Compound	Symmetry	Case	Functional	Remark	Result
interstitial H near the interface of GeO2 on Ge(001)	-	6.3 Å into the Ge from interface 1, bonded to 2 Ge at charge +1, bonded to 1 Ge at charge -1	TASK	one site in one model; its depth differs with its charge; the same calculation in HSE06 missed its lab check	transition level above valence band of Ge (+1/-1) 0.28 eV
gas-phase ion-pair formation e⁻ + SiMe(vinyl) → Si(vinyl)⁺ + CH3⁻ + e⁻	-	-	r²SCAN-D4//ωB97X-D3(BJ)	not checked against measurements	thermochemical threshold energy at 0 K 9.93 eV
reaction MnI2(g) + e⁻ → MnI⁺(g) + I⁻(g) + e⁻	-	-	ωB97M-V//ωB97X-D3(BJ)	not checked against measurements	thermochemical threshold energy at 0 K 7.84 eV
butanal adsorbed on amorphous SiO2 with 4.1 OH per nm²	-	non-dissociative adsorption, θ = 0.69 nm⁻²	RPBE-D3//r²SCAN+rVV10	the same calculation in r2SCAN+rVV10 missed its lab check; one small patch, and a learned potential made the glass; the surface is metastable, as it has a lower form; at best metastable, as a reacted form is lower in r2SCAN+rVV10	adsorption energy (negative if bound) -1.11 eV
0.5 ML O(3-fold hollow)/Mo(110)-(2×1)	-	C atom (in C2H6N; bonded to 3 H and N; C-N 1.47 Å) of reacted Ta(NMe2)5 (split into C8H24N4Ta (on Mo and O) and C2H6N (on Mo)), adsorbate coverage of 0.89 per nm²	RPBE ΔSCF on r²SCAN+rVV10 geometries	its lab check passed, but had no case like this; other products may be lower	core-level C 1s binding energy (from the Fermi level, calibrated to one measured line) 285.21 eV
amorphous InGaZnO4 with a low mass density of 4.75 g cm⁻³	-	Zn atom (bonded to 4 O; 1.66 Å from the defect) at an O vacancy (charge +2; the missing O was bonded to 1 In, 1 Ga and 1 Zn; nearest metals Zn at 1.7 Å, In at 2.3 Å, Ga at 2.3 Å, Ga at 3.3 Å and Zn at 3.5 Å)	r2SCAN meta-GGA	such values missed their lab check; a learned potential made the glass	quadrupole coupling C_Q of ⁶⁷Zn -24.4 MHz; field-gradient asymmetry η 0.44
bare silicon (001) surface with a 2×1 reconstruction	-	band of the Si-Si stretch of SiH3 bonded to Si (one mode per cell) at the reacting site after the step Si2H6(g) → Si2H5* + H* (at neighbouring atoms of two dimers in one row (bare Si and bare Ge)), cell area 2.4 nm²	GGA-PBEsol	not checked against measurements; the product may have lower forms	infrared intensity (per cell, field normal to the surface) 1.7 km/mol
disilicon dinitride oxide	#36	defect pair of an O-on-N antisite defect and a Si monovacancy, lowest-energy configuration for each charge state	HSE06 hybrid DFT	not checked against measurements	change in formation energy at a hydrostatic volume change of -1.5% (charge -1, Fermi level at the valence band top) -126 meV; change in formation energy at a hydrostatic volume change of +1.5% (charge -1, Fermi level at the valence band top) 131 meV; change in formation energy at -2% biaxial strain in the (001) plane (charge -1, Fermi level at the valence band top) -36 meV; change in formation energy at -1% strain under uniaxial stress along [100] (charge -1, Fermi level at the valence band top) 30 meV; change in formation energy at +1% strain under uniaxial stress along [100] (charge -1, Fermi level at the valence band top) -49 meV
rutile stannic oxide	#136	substitutional Sr impurity at the Sn site	DD-RSH-CAM	-	distance from the Sr atom to its nearest neighbour, O (charge -1) 2.29 Å; displacement of the Sr atom from the lattice site (charge -1) 0.11 Å; distance from the Sr atom to its nearest neighbour, O (charge -2) 2.29 Å; displacement of the Sr atom from the lattice site (charge -2) 0.01 Å
gas-phase dissociative electron attachment e⁻ + MgEt(NH2) → MgEt⁻ + NH2	-	-	ωB97M-V//ωB97X-D3(BJ)	not checked against measurements	thermochemical threshold energy at 0 K 2.76 eV
Ag	Fm-3m	free-standing 2.37 nm thick (111) film, 10 atomic layers, 300 K, current along [1-21]	PBEsol + non-self-consistent spin-orbit coupling on rescaled r²SCAN geometries	not checked against measurements	ballistic conductance per width (Fermi level shifted by -0.2 eV) 25.3 G₀/nm; ballistic conductance per width (Fermi level shifted by -0.1 eV) 25.6 G₀/nm; ballistic conductance per width (Fermi level shifted by +0.1 eV) 26.1 G₀/nm; ballistic conductance per width (Fermi level shifted by +0.2 eV) 26.5 G₀/nm
cobalt	#225	pair of oxygen interstitials, 108 atoms in the defect-free supercell	RPBE on rescaled r²SCAN geometries	not checked against measurements	binding energy (of the most stable configuration found, positive if they attract) 0.219 eV
nickel monosilicide	#62	freestanding 1.11-nm-thick (001)-oriented thin film, atomic layers: 16, termination: Si on Ni (both surfaces), as-cut outer layer spacing: 0.59 Å	r2SCAN meta-GGA	-	relaxed interlayer spacing (layers 1 and 2 from the top) 0.436 Å; relaxed interlayer spacing (layers 2 and 3 from the top) 0.638 Å; relaxed interlayer spacing (layers 3 and 4 from the top) 0.499 Å
zinc-blende AlP	F-43m	Mo on Al's site, charge +1, 2 unpaired electrons	HSE06 hybrid DFT	-	on-site force constant of Mo (in any direction) 15.9 eV/Å²
the aqueous cleavage of the Si-N bond of Si(OH)3-N(SiH3)2 (a cluster model of silicon nitride) by HF	-	3 further explicit waters, etchant at 1 mol/L, associative path	PBE0-D3(BJ)/SMD//B3LYP-D4	this method missed its lab check	Gibbs energy of the product complex relative to the separated reactants (25 °C) -26.5 kJ/mol
Ti + Ba system (two neutral atoms in free space)	-	classical trajectories on the repulsive branch of the lowest potential curve found, at the stated c.m. energy	scalar-relativistic r²SCAN	not checked against measurements	momentum-transfer cross section (at 100 eV) 4.72 Å²; momentum-transfer cross section (at 300 eV) 2.88 Å²; momentum-transfer cross section (at 1000 eV) 1.48 Å²; momentum-transfer cross section (at 3000 eV) 0.765 Å²
nitrogen incorporated in place of oxygen in an amorphous oxide of In, Ga and Zn in the atomic ratio 3:1:1	-	O site, host d(O–In) = 2.12, 2.24, 2.34, 2.37 Å, EF = E_CBM, μ = ½E(N2) and ½E(O2)	HSE06 hybrid DFT	a learned potential made the glass; not checked against measurements, and a related check on crystals missed; one site in one model; includes a lasting rearrangement of the glass	formation energy (charge +1) 4.80 eV
the reaction Al(C2H5)F* → Al(C2H5)* + F* on Al/Rh-terminated RhAl(110)	-	-	harmonic transition-state theory on r²SCAN+rVV10//rev-vdW-DF2	the same calculation in rev-vdW-DF2 missed its lab check on barriers	log10 of the forward rate constant in s⁻¹ (200 °C) 3.6; log10 of the forward rate constant in s⁻¹ (300 °C) 5.3; log10 of the forward rate constant in s⁻¹ (400 °C) 6.4; log10 of the backward rate constant in s⁻¹ (300 °C, per site at unit coverages) 10.8
N + Zr system (two neutral atoms in free space)	-	classical trajectories on the repulsive branch of the lowest potential curve found, at the stated c.m. energy	scalar-relativistic MP2	not checked against measurements; less sure, as one determinant describes the pair poorly	momentum-transfer cross section (at 100 eV) 2.50 Å²; momentum-transfer cross section (at 300 eV) 1.53 Å²; momentum-transfer cross section (at 1000 eV) 0.730 Å²
amorphous oxide with a metal composition of In:Ga:Zn = 3:2:1	-	O atom (bonded to 2 In, 1 Ga and 1 Zn; 3.72 Å from the defect) at interstitial H (charge +1; as a hydroxyl; nearest metals In at 2.5 Å, In at 2.7 Å, In at 2.7 Å, In at 2.9 Å and Ga at 2.9 Å)	HSE06 on r²SCAN geometries	such values missed their lab check; a learned potential made the glass	quadrupole coupling C_Q of ¹⁷O -1.91 MHz
Y-for-Hf substitution at the (010)-plane 180° ferroelectric domain wall in o-phase (Pca2_1) Hf0.5Zr0.5O2	-	domains sharing one tetragonal pattern with their polar layers in register, cation types alternating plane by plane along c, charge -1, defect site (0, 0, 0) of the paraelectric parent cell, wall coverage of one defect per 53 Å²	r²SCAN+rVV10	not checked against measurements; uncorrected for its images' field, which can attract the wall	size of its energy difference between the two domains 0.000 eV
the reaction Mo(CH3C(CH2)(CH3)N)* → Mo* + CH3C(CH2)(CH3)N* on Si-terminated tetragonal MoSi2(112)	-	-	harmonic transition-state theory on r²SCAN+rVV10//rev-vdW-DF2	the same calculation in rev-vdW-DF2 missed its lab check on barriers; no saddle, and the path may rise further	log10 of the forward rate constant in s⁻¹ (200 °C) 5.0; log10 of the forward rate constant in s⁻¹ (300 °C) 6.2; log10 of the forward rate constant in s⁻¹ (400 °C) 7.1
BOH on W(110)	-	-	r²SCAN+rVV10//rev-vdW-DF2	the same calculation in rev-vdW-DF2 missed its lab check	formation energy (against BH3(g), H2O(g) and H2(g)) -2.76 eV
Cl on O's site in amorphous In-Ga-Zn oxide (In:Ga:Zn = 1:3:6)	-	Fermi level at the conduction band minimum, against ½Cl2 and ½O2	DD-PBE0	a learned potential made the glass; not checked against measurements; some of its traps are shallow in r2SCAN, and may ionise in a larger cell	standard deviation over sites of the formation energy (charge -1) 1.02 eV
the reaction CH3CH(CH2)OH* → CH3C(CH2)OH* + H* on Rh(111)	-	-	harmonic transition-state theory on RPBE//rev-vdW-DF2	-	log10 of the forward rate constant in s⁻¹ (200 °C) 7.4; log10 of the forward rate constant in s⁻¹ (300 °C) 8.4; log10 of the forward rate constant in s⁻¹ (400 °C) 9.2; log10 of the backward rate constant in s⁻¹ (300 °C, per site at unit coverages) 7.1
gaseous LaPh3	-	-	PBE0-D3(BJ)	-	La-C distance (centre to ligand) 2.440 Å; intrinsic atomic orbital charge on the central La 1.08 e; Bader charge on the central La 1.92 e
amorphous oxide with a metal composition of In:Ga:Zn = 1:1:2	-	O atom (bonded to 1 In and 3 Zn; 3.52 Å from the defect) at interstitial H (charge +1; as a hydroxyl; nearest metals Zn at 2.3 Å, In at 2.5 Å, Zn at 2.6 Å, In at 2.7 Å and Zn at 3.2 Å)	HSE06 on r²SCAN geometries	such values missed their lab check; a learned potential made the glass	quadrupole coupling C_Q of ¹⁷O 1.29 MHz
gas-phase reaction SnCl3(NEt2) → SnCl3(NHEt) + C2H4	-	-	CCSD(T)//PBE0-D3(BJ)	not checked against measurements	reaction enthalpy at 298 K 77.1 kJ/mol
amorphous Ta2O5 with 4.7 OH per 100 Å² of surface	-	reaction HfCp(OMe)3 → HfC8H14O3(H)* (in which the surface's O-H bond parts, with what it took from the surface in brackets; HfCp(OMe)3 = (cyclopentadienyl)trimethoxohafnium), 1.27 nm² supercell	optB88-vdW//r²SCAN+rVV10	not checked against measurements; one patch of a glass that a learned potential made; the slab has a lower form	reaction energy (from the separated reactants to the adsorbed products) -2.39 eV
bare NiAl(110) surface	-	surface Al atom (bonded to 6 Ni and 4 Al, and to As of the adsorbate; level with the adsorbate-free surface's top heavy atom; one of 2 alike) beside reacted AsH3 (split into AsH (on Al and Ni) and 2 × H (on Ni)), adsorbate coverage of 1.08 per nm²	PBEsol ΔSCF on r²SCAN+rVV10 geometries	its lab check passed, but had no case like this; other products may be lower	core-level Al 2p3/2 binding-energy shift (relative to the substrate's own line) 0.28 eV
scandium trialuminide	#221	off-center substitutional Co at the Sc site	r²SCAN + defect scattering theory	not checked against measurements; it's magnetic in only some functionals	residual resistivity in the dilute limit 26.0 μΩ cm per at.%
the reaction SiClOCH(CH3)2* → CH3CH(CH3)O* + SiCl* on Si-terminated C49-TiSi2(021) (axes a < c < b)	-	-	rev-vdW-DF2	not checked against measurements	reaction energy (each species adsorbed separately) -0.69 eV